DFT results

cleavage of the Si–N bond of the silicon nitride cluster model Si(NHSiH₃)₂(OH)-NHSiH₃ by H₂SO₄ in aqueous solution, 3 further explicit waters, etchant at 1 mol/L, its parts already together, an alternative to the lowest path found, associative path by r²SCAN-D4/SMD//B3LYP-D4 (remark: this method missed its lab check; ωB97M-V's Si-N barriers are far below those from measured etch rates) => free energy of activation ΔG_act (25 °C, max. rise from reactants or any prior minimum) 26.9 kJ mol⁻¹
the aqueous cleavage of the Y-O bond of Y(OH)F(H2O)-OY(OH)2(H2O) (a cluster model of Y2O3) by H3PO4, 3 further explicit waters, etchant at 1 mol/L, a path on which the metal first binds the new group by PBE0-D3(BJ)/SMD//B3LYP-D4 (remark: this method missed its lab check; the vibrations don't confirm a saddle; the metal has fewer neighbors than in many solids, so may react far more easily than its film; the metal may hold too few waters; ωB97M-V's barriers on metals are below measured ones; forms with a further bridge, which can be much lower, were left out) => free energy of activation ΔG_act (25 °C, max. rise from reactants or any prior minimum) 30.9 kJ mol⁻¹, log10 k (Eyring, per bond, k in s⁻¹, 25 °C, 1 M etchant) 7.4